PaFe4P12 (Im-3); r²SCAN; magnetic moment: 0.06 Bohr magnetons per atom
RhAlSr2O6 (Cm); r²SCAN (remark: the magnetic order is undecided); magnetic moment: 0.00 Bohr magnetons per atom
MgAlAsSe (R3m); HSE; magnetic moment: 0.00 Bohr magnetons per atom
MoIrPt (Imm2); r²SCAN; magnetic moment: 0.00 Bohr magnetons per atom
Y2La4O9 (C2/m); r²SCAN; magnetic moment: 0.00 Bohr magnetons per atom
Ta2VSi6 (C222); revTPSS; magnetic moment: 0.00 Bohr magnetons per atom
Nd3N2S (P-3m1); r²SCAN (remark: 4f moments left out); magnetic moment: 0.00 Bohr magnetons per atom
RuThC2 (Amm2); r²SCAN+rVV10; magnetic moment: 0.00 Bohr magnetons per atom
Th2LuH6 (I4/mmm); r²SCAN; magnetic moment: 0.00 Bohr magnetons per atom
W2NbCuTe6 (Cmc2_1); r²SCAN; magnetic moment: 0.00 Bohr magnetons per atom
Mo2SrO4 (P-1); HSE; magnetic moment: 0.00 Bohr magnetons per atom
H3O4N (R-3); r²SCAN+rVV10; magnetic moment: 0.00 Bohr magnetons per atom
Ti4LaSr3N8 (P2_1/m); r²SCAN; magnetic moment: 0.00 Bohr magnetons per atom
Al2InZnAs3Se (Pm); HSE; magnetic moment: 0.00 Bohr magnetons per atom
CuCsO (Cmce); r²SCAN+U; magnetic moment: 0.00 Bohr magnetons per atom
rock-salt LaAs (Fm-3m); r²SCAN+rVV10; magnetic moment: 0.00 Bohr magnetons per atom
DyHS (P6_3/mmc); r²SCAN+rVV10 (remark: 4f moments left out); magnetic moment: 0.00 Bohr magnetons per atom
Nb12Li11O36 (P1); r²SCAN (remark: the magnetic order is undecided); magnetic moment: 0.02 Bohr magnetons per atom
RhTe2 (Pnma); GGA-PBEsol; magnetic moment: 0.00 Bohr magnetons per atom
VLa2LiO6 (P-1); r²SCAN; magnetic moment: 0.00 Bohr magnetons per atom
Ba2NaGe2 (P4/mbm); r²SCAN (remark: the magnetic order is undecided); magnetic moment: 0.07 Bohr magnetons per atom
AgSi2As3 (Cmc21); HSE06+D3; magnetic moment: 0.00 Bohr magnetons per atom
IrRhSe3 (R32); r²SCAN+rVV10; magnetic moment: 0.00 Bohr magnetons per atom
MnZn4O5 (I-4); r²SCAN+U (remark: the magnetic order is undecided); magnetic moment: 0.50 Bohr magnetons per atom
SnNaN (P6_3mc); r²SCAN+rVV10; magnetic moment: 0.00 Bohr magnetons per atom
AgThPO (P4/nmm); r²SCAN; magnetic moment: 0.00 Bohr magnetons per atom
Ga4Mg2Li (I4/mmm); r²SCAN; magnetic moment: 0.00 Bohr magnetons per atom
GaNbSi (I4_1/amd); r²SCAN; magnetic moment: 0.00 Bohr magnetons per atom
IrLaCa2 (Pnma); r²SCAN; magnetic moment: 0.00 Bohr magnetons per atom
Tm5As2S4 (P2/m); r²SCAN (remark: 4f moments left out); magnetic moment: 0.00 Bohr magnetons per atom
Ba7O6 (R-3); r²SCAN+rVV10; magnetic moment: 0.08 Bohr magnetons per atom
CdGa30P30S (R3); r²SCANh; magnetic moment: 0.00 Bohr magnetons per atom